Calculated properties

Q: What does DFT (LDA) give for Ca<sub>6</sub>Se<sub>3</sub>Te<sub>2</sub>S (C2/m)?
A: The direction-averaged hole mass m<sub>h</sub> (harmonic mean) is 0.381 m0, the Hill shear modulus is 35.53 GPa, the isotropic Young's modulus in the Voigt–Reuss–Hill (VRH) scheme is 87.05 GPa, the highest Γ-point phonon frequency of the simulation cell is 264.9 cm⁻¹, the polycrystalline Poisson's ratio ν (Hill average) is 0.225 and the polycrystalline longitudinal sound velocity is 4.960 km/s.

Q: What does DFT (LDA) give for Cd<sub>2</sub>Be<sub>2</sub>S<sub>3</sub>Se (Amm2)?
A: The direction-averaged hole mass m<sub>h</sub> (harmonic mean) is 0.379 m0.

Task: estimate the MS1 result for ordered MgSe<sub>0.4</sub>Te<sub>0.6</sub> (R3m).
Answer: direction-averaged hole mass m<sub>h</sub> (harmonic mean) 0.598 m0

Q: What does DFT (r2SCAN) give for AgSiAs (R3m) (remark: doubtful)?
A: The direction-averaged hole mass m<sub>h</sub> (harmonic mean) is 0.262 m0.

Task: estimate the vdW-DF2 result for Ba<sub>3</sub>MgO<sub>4</sub> (Pm-3m).
Answer: direction-averaged hole mass m<sub>h</sub> (harmonic mean) 0.980 m0, Hill shear modulus 42.30 GPa, isotropic Young's modulus in the Voigt–Reuss–Hill (VRH) scheme 105.8 GPa, highest Γ-point phonon frequency of the simulation cell 298.5 cm⁻¹, polycrystalline Poisson's ratio ν (Hill average) 0.251 and polycrystalline longitudinal sound velocity 5.056 km/s

Q: What does DFT (PBEsol) give for ordered Ge<sub>0.2</sub>Si<sub>0.8</sub>C (P3m1)?
A: The direction-averaged hole mass m<sub>h</sub> (harmonic mean) is 0.567 m0, the Hill shear modulus is 177.9 GPa, the isotropic Young's modulus in the Voigt–Reuss–Hill (VRH) scheme is 418.2 GPa, the C<sub>11</sub> is 481.4 GPa and the C<sub>12</sub> is 105.2 GPa.

Task: estimate the DFT (LDA) result for CdHgZn<sub>2</sub>Te<sub>4</sub> (Cm).
Answer: direction-averaged hole mass m<sub>h</sub> (harmonic mean) 0.092 m0, highest Γ-point phonon frequency of the simulation cell 190.5 cm⁻¹ and mixing enthalpy with respect to Cm HgZnTe<sub>2</sub> and Cm CdZnTe<sub>2</sub> 0.307 meV atom⁻¹

Q: What does DFT (LDA) give for Ca<sub>2</sub>SnSe<sub>3</sub> (P-3m1)?
A: The direction-averaged hole mass m<sub>h</sub> (harmonic mean) is 0.308 m0.

Task: estimate the hybrid DFT (HSE06) result for In<sub>3</sub>Al<sub>3</sub>As<sub>5</sub>Sb (Cm).
Answer: direction-averaged hole mass m<sub>h</sub> (harmonic mean) 0.169 m0

Q: What does DFT (PBEsol) give for Cs4I3F (Pm-3m) (remark: doubtful)?
A: The direction-averaged hole mass m<sub>h</sub> (harmonic mean) is 7.657 m0.

Task: estimate the DFT (r2SCAN) result for ordered InP<sub>0.5</sub>Sb<sub>0.5</sub> (I-42d).
Answer: direction-averaged hole mass m<sub>h</sub> (harmonic mean) 0.080 m0

Q: What does DFT (r2SCAN) give for YAgO2 (C2/m) (remark: doubtful)?
A: The direction-averaged hole mass m<sub>h</sub> (harmonic mean) is 0.852 m0.

Task: estimate the DFT (LDA) result for Ba2AuN (R3m).
Answer: direction-averaged hole mass m<sub>h</sub> (harmonic mean) 0.719 m0

Task: estimate the DFT (PBEsol) result for Rb<sub>2</sub>K<sub>2</sub>CdBi<sub>2</sub> (R-3m).
Answer: direction-averaged hole mass m<sub>h</sub> (harmonic mean) 1.180 m0, Hill shear modulus 5.04 GPa, isotropic Young's modulus in the Voigt–Reuss–Hill (VRH) scheme 13.13 GPa, C<sub>11</sub> 20.47 GPa and C<sub>12</sub> 6.76 GPa

Task: estimate the DFT (LDA) result for K<sub>6</sub>OTe<sub>2</sub> (Fm-3m).
Answer: direction-averaged hole mass m<sub>h</sub> (harmonic mean) 0.565 m0

Q: What does DFT (PBEsol) give for trigonal Al4GaInP6 (P3m1)?
A: The direction-averaged hole mass m<sub>h</sub> (harmonic mean) is 0.375 m0, the Hill shear modulus is 42.34 GPa, the isotropic Young's modulus in the Voigt–Reuss–Hill (VRH) scheme is 108.4 GPa, the C<sub>11</sub> is 143.9 GPa and the C<sub>12</sub> is 57.00 GPa.